r2SCAN+rVV10//rev-vdW-DF2 gives the reaction MoO(NH)Cl2* → MoO(NH)Cl* + Cl* on Mo/N-terminated β-Mo2N(001) (remark: the same calculation in rev-vdW-DF2 missed its lab check; the program warned about an electronic state; the top lies below the separated reactants or products) an activation energy (Ea) relative to the adsorbed reactant state of 0.35 eV. rev-vdW-DF2 on r2SCAN+rVV10 geometries predicts that the reaction Si-O + H2 → Si-H + H-O of one molecule with one Si-O bond in carbon-doped oxide (SiCOH) with one CH3 for every three Si (amorphous Si30C10O55H30 model) (at one 1.61 Å bond picked as typical, with the attacked Si bonded to 4 O, and the leaving O to 2 Si at an angle of 142° to the bond) (remark: barely checked against measurements; the glass is a bond-switching model; probably about 0.2 eV too low, to judge by coupled cluster on molecules) has a ΔE‡ (relative to the separated gas molecule and glass) of 2.55 eV and an E_act with respect to the molecule's most favorable state next to the bond of 2.66 eV. ωB97M-V//ωB97X-D3(BJ) predicts that the gas-phase dissociative electron attachment e⁻ + Ir(hfac)(C2H4) → Ir(C2H4) + hfac⁻ (hfac: hexafluoroacetylacetonato) (remark: not checked against measurements) has a 0 K thermochemical threshold energy of -0.09 eV. r2SCAN+rVV10 gives a free-standing (001) slab of antipolar orthorhombic (Pbca) HfO2 with 4 cation layers (indexed on a 10.0 × 5.2 × 5.0 Å cell, bare) (remark: not checked against measurements) a mean QTAIM charge of the cations in cation plane 1 from the surface (top and bottom averaged) of 2.59 e and a mean QTAIM charge of the cations in cation plane 2 from the surface (top and bottom averaged) of 2.65 e. r2SCAN+rVV10 predicts that a Cl atom (bonded to Mo, and to 2 Mo of the surface) of intact adsorbed MoO2Cl2 on pristine Mo(110) (coverage 0.89 per nm²) (remark: partly dissociated, with a bond stretched by over 18%; at best metastable, as a reacted form is lower) has a bonded Cl–Mo distance of 2.71 Å, a minimum Cl–Mo bond distance to the substrate of 2.52 Å, a length of the longest bond from chlorine to surface molybdenum of 2.83 Å and a height relative to the topmost heavy atom of the surface before adsorption of 2.4 Å. r2SCAN+rVV10 predicts that MoF6 adsorbed on bare W(110) (coverage 0.88 per nm², intact) (remark: partly dissociated, with a bond stretched by over 18%; at best metastable, as a reacted form is lower in r2SCAN+rVV10) has a surface deformation energy of 0.33 eV, an adsorbate distortion energy of 4.80 eV, an adsorbate-surface interaction energy E_int at the adsorbed geometry of -8.44 eV and a ΔEc,nl on adsorption (nonlocal dispersion term) of -0.51 eV. CCSD(T)//ωB97X-D3(BJ) predicts that the electron-impact fragmentation of WOBr gas into the cation WO⁺ and the atomic anion Br⁻ (remark: not checked against measurements; some of this molecule's thresholds have a large triples correction) has a 0 K thermochemical threshold energy of 8.42 eV. ωB97X-D3(BJ) predicts that the transition state of the gas-phase silylation Ti(N(CH3)2)4 + Si2H6 → Ti(N(CH3)2)3(SiH3) + SiH3N(CH3)2 (singlet path) has a distance between the Si and N atoms of the bond being made of 1.85 Å and a Mayer bond order of the developing silicon–nitrogen bond of 0.74. r2SCAN+rVV10 predicts that TiCl4 adsorbed on bare TiC(100) (coverage 0.82 per nm², intact) (remark: this method missed its lab check) has an adsorption energy E_ads (negative = exothermic) of -3.10 eV. HSE06 predicts that a silicon monovacancy near the interface of HfO2 with the (001) face of silicon (0.3 Å into the Si from interface 1, the upper (001) face of Si against HfO2, at a site bonded to 2 O + 2 Si) (remark: one site in one model; shallow levels aren't counted; includes a wider rearrangement of the stack) has a most stable charge state over the full Si bandgap of 0.00 e. r2SCAN predicts that P_Si-V_N in beta-Si3N4 (charge 0, on the N site with 3 Si at 1.73 to 1.74 Å) (remark: such values missed their lab check; the frozen core may make Si's shifts 10 to 20% too large) has an initial-state Si 2p ΔBE referenced to the defect-free host (1 atom, distance to defect center 2.2 Å, algebraic minimum over 2 nonequivalent sites at that distance) of -0.14 eV, a Si 2p BE(defective) − BE(pristine), initial state only, single atom, higher-valued of 2 kinds of site at 2.2 Å from the defect centre of -0.01 eV, an initial-state chemical shift of the silicon 2p binding energy for one atom 3.0 Å from the centre of the defect, referenced to the perfect lattice of 0.18 eV, an initial-state chemical shift of the silicon 2p binding energy for one atom 3.2 Å from the centre of the defect, referenced to the perfect lattice of 0.12 eV, an initial-state chemical shift of the silicon 2p binding energy for one atom 3.5 Å from the centre of the defect, referenced to the perfect lattice of 0.02 eV and an initial-state chemical shift of the silicon 2p binding energy for one atom 3.7 Å from the centre of the defect, referenced to the perfect lattice of -0.10 eV. r2SCAN+rVV10 gives polar orthorhombic ZrO2 (space group 29) with cation-site Ga at 6.25% and compensating O vacancies on 1.56% of the O sublattice ((001) film at -2% biaxial strain, one quasi-random Zr30Ga2O63 cell, single domain, axis 1 the long one and 3 along the polarization as counted from fluorite) (remark: not checked against measurements) a piezoelectric constant e31 of -0.13 C/m2, a piezoelectric constant e32 of -2.01 C/m2, a piezoelectric constant e15 of 0.06 C/m2 and a piezoelectric constant e24 of 1.06 C/m2. r2SCAN ΔSCF on r2SCAN+rVV10 geometries gives a C atom (bonded to O and Co, and to 2 Ru and Al of the surface; one of 3 alike) of intact adsorbed dicobalt hexacarbonyl tert-butylacetylene on bare RuAl (110) substrate (coverage 1.00 per nm²) (remark: not checked against measurements; at best metastable, as a reacted form is lower) a core-level C 1s binding-energy shift (relative to C bonded to O and Co in gaseous CCTBA, after adding the adsorbate-free surface's work function) of -3.12 eV, an initial-state part of the C 1s shift (relative to C bonded to O and Co in gaseous CCTBA, after adding the adsorbate-free surface's work function) of 0.00 eV and a final-state (screening) part of the C 1s shift (relative to C bonded to O and Co in gaseous CCTBA, after adding the adsorbate-free surface's work function) of -3.12 eV. HSE06 ΔSCF predicts that an O atom (bonded to 2 Si at 1.61 Å with an angle of 126°; 5.4 Å into the amorphous SiO2 from the interface) in a stack of SiO2 film on (11-20)-oriented 4H-SiC (remark: atoms' shifts narrowly missed their lab check; one small model of the interface) has an O 1s CLS vs. mean BE inside a-SiO2 of -0.01 eV. a collision-limit estimate on ωB97M(2)//PBE0-D3(BJ) gives the gas-phase reaction Se(OH)2 → Se(OH) + OH (remark: not checked against measurements) an upper limit of log10 k∞ (k∞ in s⁻¹) at 200 °C of -14.3, an upper limit of log10 k∞ (k∞ in s⁻¹) at 300 °C of -8.7 and an upper limit of log10 k∞ (k∞ in s⁻¹) at 400 °C of -4.8. r2SCAN-D4//ωB97X-D3(BJ) predicts that the gas-phase dissociative ionization e⁻ + CHFClBr → CHClBr + F⁺ + 2 e⁻ has a 0 K thermochemical threshold energy of 22.00 eV.